| Formula | Symmetry | System | Method | Energy of formation [eV/atom] | observed |
|---|---|---|---|---|---|
| trigonal InZnVF6 | No. 149 | FM | DFT-r2SCAN | -2.7 | - |
| monoclinic LaInCu2Te4 | No. 10 | - | DFT-PBEsol | -0.5 | - |
| rhombohedral Mn2Co4Pd | No. 160 | - | DFT-PBEsol | 0.1 | - |
| anatase-type tin dioxide | - | - | DFT-HSE06 | -1.7 | SnO2 (tetragonal, P42/mnm): formation enthalpy = -580.7 kJ/mol (298 K) |